Computed values

triclinic NpI$_{5}$ (P$\bar{1}$, triclinic) by r2SCAN+rVV10 => average Np Bader charge 1.86 e, average I Bader charge -0.37 e
triclinic Y$_{2}$MoO$_{4}$(SeO$_{3}$)$_{2}$ (P$\bar{1}$, triclinic) by r2SCAN => average Y Bader charge 2.34 e, average Mo Bader charge 2.75 e, average Se Bader charge 2.11 e, average O Bader charge -1.17 e
Cu2TiSe3 (P21/m) by r2SCAN+rVV10 => average Cu Bader charge 0.28 e, average Ti Bader charge 1.62 e, average Se Bader charge -0.73 e
tetragonal BaMnRuAs$_{2}$ (I$\bar{4}$m2, tetragonal) by r2SCAN => average Ba Bader charge 1.31 e, average Mn Bader charge 0.75 e, average Ru Bader charge -0.25 e, average As Bader charge -0.90 e
monoclinic Tl$_{2}$PbV$_{3}$F$_{12}$ (C2/m, monoclinic) by r2SCAN+U => average Tl Bader charge 0.90 e, average Pb Bader charge 1.64 e, average V Bader charge 1.97 e, average F Bader charge -0.78 e
cubic SrLaAu$_{2}$ (Fm$\bar{3}$m, cubic) by r2SCAN => average Sr Bader charge 1.35 e, average La Bader charge 1.50 e, average Au Bader charge -1.42 e
tetragonal Ti$_{4}$AgIn$_{3}$ (I4/mmm, tetragonal) by r2SCAN => average Ti Bader charge 0.95 e, average Ag Bader charge -1.22 e, average In Bader charge -0.86 e
rhombohedral HoAu$_{3}$Al$_{7}$ (R$\bar{3}$c, rhombohedral) by r2SCAN => average Ho Bader charge 1.64 e, average Au Bader charge -3.73 e, average Al Bader charge 1.36 e
orthorhombic Y$_{5}$Ge$_{6}$ (Cmmm, orthorhombic) by r2SCAN => average Y Bader charge 1.55 e, average Ge Bader charge -1.30 e
tetragonal Fe$_{2}$CoInN (P4/mmm, tetragonal) by r2SCAN => average Fe Bader charge 0.51 e, average Co Bader charge 0.26 e, average In Bader charge 0.19 e, average N Bader charge -1.47 e
hexagonal HfAuZn (P$\bar{6}$2m, hexagonal) by r2SCAN => average Hf Bader charge 1.79 e, average Au Bader charge -1.80 e, average Zn Bader charge 0.01 e
orthorhombic BaMoO$_{3}$ (C222$_{1}$, orthorhombic) by r2SCAN+U => average Ba Bader charge 1.62 e, average Mo Bader charge 2.25 e, average O Bader charge -1.29 e
tetragonal Rb$_{2}$Ca$_{2}$SbP (P4mm, tetragonal) by r2SCAN+rVV10 => average Rb Bader charge 0.73 e, average Ca Bader charge 1.37 e, average Sb Bader charge -2.07 e, average P Bader charge -2.13 e
tetragonal Ti$_{2}$Cu$_{2}$Au (P4/mbm, tetragonal) by r2SCAN => average Ti Bader charge 1.48 e, average Cu Bader charge -0.89 e, average Au Bader charge -1.18 e
PbFe3(P2O7)2 (P21/c) by r2SCAN+U => average Pb Bader charge 1.58 e, average Fe Bader charge 1.55 e, average P Bader charge 3.87 e, average O Bader charge -1.55 e
tetragonal Ca$_{2}$YIn$_{3}$ (P4/mmm, tetragonal) by r2SCAN => average Ca Bader charge 1.31 e, average Y Bader charge 1.42 e, average In Bader charge -1.35 e
tetragonal La$_{2}$Cu$_{3}$InAl$_{4}$ (P$\bar{4}$m2, tetragonal) by r2SCAN => average La Bader charge 1.42 e, average Cu Bader charge -1.66 e, average In Bader charge -1.03 e, average Al Bader charge 0.79 e
tetragonal Fe$_{2}$RhPd (P4/mmm, tetragonal) by r2SCAN => average Fe Bader charge 0.65 e, average Rh Bader charge -0.63 e, average Pd Bader charge -0.67 e
Ca2Cu(PO4)2 (C2/m) by r2SCAN+U => average Ca Bader charge 1.67 e, average Cu Bader charge 1.27 e, average P Bader charge 3.86 e, average O Bader charge -1.54 e
orthorhombic V$_{12}$RhSi$_{3}$ (Pmmm, orthorhombic) by r2SCAN => average V Bader charge 0.53 e, average Rh Bader charge -1.98 e, average Si Bader charge -1.48 e
tetragonal RaAg$_{2}$GeS$_{4}$ (I$\bar{4}$2m, tetragonal) by r2SCAN => average Ag Bader charge 0.40 e, average Ra Bader charge 1.56 e, average Ge Bader charge 1.44 e, average S Bader charge -0.95 e
CH5S (Cc) by r2SCAN+rVV10 => average C Bader charge -0.08 e, average H Bader charge 0.01 e, average S Bader charge 0.01 e
monoclinic Ca$_{3}$Au$_{8}$Si$_{3}$ (C2/m, monoclinic) by r2SCAN => average Ca Bader charge 1.46 e, average Au Bader charge -0.78 e, average Si Bader charge 0.64 e
Ta6Cr7 (R-3m) by r2SCAN => average Ta Bader charge 0.43 e, average Cr Bader charge -0.37 e